We ran HSE06 on r2SCAN geometries on a 3C-SiC crystal (F-43m) with 3.0×10²¹ zinc atoms per cubic centimeter incorporated on 6.25% of its carbon sites (periodically doped with neutral impurities, r2SCAN cell parameters from before doping, excluding SOC) (remark: not checked against measurements; the valence band edge is ill-defined) and found that its calculated mean energy of the majority-spin Zn p level in the gap (above the valence band edge) is 1.08 eV, its calculated bottom of the majority-spin Zn p level in the gap (above the valence band edge) is 0.87 eV, its calculated top of the majority-spin Zn p level in the gap (above the valence band edge) is 1.20 eV, its filling of the majority-spin Zn p level in the gap is 100 % and its share on Zn of the majority-spin Zn p level in the gap is 28 %.